Calculated properties

C₁₆H₁₄N₄ in P1̄ by r2SCAN+rVV10 → E(VB) − E(VB−1) 0.01 eV
sodium hexanitrorhodate(III) (Na₃Rh(NO₂)₆) in R3̄m by r2SCAN → E(VB) − E(VB−1) 0.00 eV
Sm₂LaLi₃Se₆ in C2/m by r2SCAN → E(VB) − E(VB−1) 0.14 eV
OsBa₂O₆ in Fm3̄m by r2SCAN → E(VB) − E(VB−1) 0.00 eV
In₆CdCl₈ in R3̄ by r2SCAN+rVV10 → E(VB) − E(VB−1) 0.00 eV
CdCu₂Cs₂Br₆ in C2/m by r2SCAN+rVV10 → E(VB) − E(VB−1) 0.00 eV
SrMo₂O₁₂P₂ in P2₁/c by r2SCAN → E(VB) − E(VB−1) 0.00 eV
SnGe2As4 in P-42m by r2SCAN+rVV10 → E(VB) − E(VB−1) 0.15 eV